Computed values

| Formula | Space group | Theory | Result |
|---|---|---|---|
| LiHfNiGa | F-43m, cubic | r2SCAN shifted to the HSE06 gap | refractive index at long wavelengths 4.39; electronic permittivity 19.2; refractive index at 589 nm 4.87; onset of direct absorption at 1 per μm 1.68 eV; calculated onset above band gap 0.59 eV; onset of direct absorption at 10 per μm 1.70 eV |
| Ag7Se | Fm-3m, cubic | r²SCAN | field gradient Vzz (Se) 0.00 ×10²¹ V/m² |
| RbCu4Br7 | Pmn2_1, orthorhombic | r2SCAN+rVV10 | volume 26.8 Å³ per atom |
| ScZrCoRu | F-43m, cubic | r²SCAN | formation energy -0.52 eV per atom |
| InAlSe2 | C2/c, monoclinic | r2SCAN + spin-orbit coupling | valence spin splitting 0.00 meV; valence spin splitting coefficient α 0.00 eV Å; conduction spin splitting 0.00 meV; conduction spin splitting coefficient α 0.00 eV Å |
| K2AgI3 | Pnma | r2SCAN+rVV10 | electron mass (along b) 0.26 m_e; electron mass (along a) 0.37 m_e; electron mass (along c) 0.40 m_e |
| V4Co2Si5 | Ibam, orthorhombic | r²SCAN | states at the Fermi level 0.44 per eV per atom |
| Co3Ni | P-6m2 | r²SCAN | shear modulus 110 GPa; Young's modulus 283 GPa; Poisson ratio 0.29; density 9.21 g/cm³; hydrostatic bulk modulus 226 GPa; universal anisotropy index 0.14 |
| V3MoRu2 | Cmmm, orthorhombic | r²SCAN | states at the Fermi level per eV per atom of its element (V 3d) 1.10; states at the Fermi level per eV per atom of its element (Mo 4d) 0.18; states at the Fermi level per eV per atom of its element (Ru 4d) 0.43 |
| Sr2Pd4AuGe3 | P-4m2, tetragonal | r²SCAN | states at the Fermi level 0.45 per eV per atom |
| CeMgSbN | P4/nmm, tetragonal | r2SCAN shifted to the HSE06 gap | refractive index at long wavelengths 4.05; electronic permittivity 16.4; refractive index at 589 nm 3.85; birefringence at long wavelengths 0.038; birefringence at 589 nm 1.036; onset of direct absorption at 1 per μm 0.81 eV |
| Na3Sr2PaS6 | C2/m, monoclinic | r2SCAN + spin-orbit coupling | valence spin splitting 0.00 meV; valence spin splitting coefficient α 0.00 eV Å; conduction spin splitting 0.00 meV; conduction spin splitting coefficient α 0.00 eV Å |
| Cs3MoS4 | Pnma, orthorhombic | r2SCAN+rVV10 | calculated band gap 0.20 eV |
| Sc10Si3Sb3 | P-62m | r²SCAN | permittivity at 633 nm (ε1) 4.8; permittivity at 633 nm (ε2) 17 |
| K6HBr5 | C2/m | r2SCAN+rVV10 | mean Bader basin volume (K) 22.6 Å³; mean Bader basin volume (H) 28.2 Å³; mean Bader basin volume (Br) 47.1 Å³ |
| CoO2H | R-3m, rhombohedral | r2SCAN+U | elastic constant (C11) 395 GPa; elastic constant (C12) 118 GPa; elastic constant (C13) 136 GPa; elastic constant (C33) 579 GPa; elastic constant (C44) 28.5 GPa; elastic constant (C14) 0.3 GPa |
| AgCoScF6 | P-31c | r2SCAN+U shifted to the HSE06 gap | refractive index at long wavelengths 1.53; electronic permittivity 2.35; refractive index at 589 nm 1.55; birefringence at long wavelengths 0.031; birefringence at 589 nm 0.031; Abbe number 60 |
| Ca2Pt4ZnAl3 | P-4m2 | r²SCAN | field gradient Vzz (Ca) 1.72 ×10²¹ V/m²; field gradient's asymmetry (Ca) 0.32; quadrupole coupling size (Ca) 1.70 MHz; highest NQR line (Ca) 0.360 MHz; field gradient Vzz (Zn) 1.01 ×10²¹ V/m²; field gradient's asymmetry (Zn) 0.00 |
| NiCr2Ti3(PO4)6 | P1, triclinic | r2SCAN+U | gap slope with pressure -49.2 meV/GPa; calculated gap slope with log volume 6.19 eV; calculated least direct gap slope with log volume 6.16 eV; log moment slope with log volume 0.04; hydrostatic bulk modulus 126 GPa |
| BaCa4Au2 | P21/m | r²SCAN | mean Bader charge (Ba) 0.96 e; mean Bader charge (Ca) 1.07 e; mean Bader charge (Au) -2.62 e |
| Rb2EuCl4 | I4/mmm, tetragonal | r2SCAN+rVV10 | volume 35.8 Å³ per atom |
| VBr4 | P-42m | r2SCAN+U+rVV10 | nearest neighbours (V–Br) 2.29 Å |
| Tb3FeGaS7 | P6_3, hexagonal | r²SCAN | largest spin moment within a sphere without 4f moments 3.33 μB; mean spin splitting in the top 1 eV of filled states 0.018 eV; mean spin splitting in the bottom 1 eV of empty states 0.008 eV; best other order less best altermagnet 0.0 meV per magnetic atom |
| Ba14SrIr | Imm2, orthorhombic | r²SCAN | site moments (Sr) 0.04 μB |